Calculated properties

Q: What does HSE06 on r2SCAN geometries give for an In atom (bonded to 6 O; to 5 O without the defect; 3.19 Å from the defect) at an O vacancy holding one H (charge +1; as H on metal; the missing O was bonded to 2 In and 1 Zn; nearest metals In at 1.9 Å, In at 2.0 Å, In at 3.2 Å, Zn at 3.4 Å and In at 3.4 Å) in amorphous InGaZnO4 with a low mass density of 5.53 g cm⁻³ (remark: such values missed their lab check, which had only other elements; a learned potential made the glass; includes a lasting rearrangement of the glass)?
A: The ¹¹⁵In quadrupolar coupling constant C_Q is -420 MHz.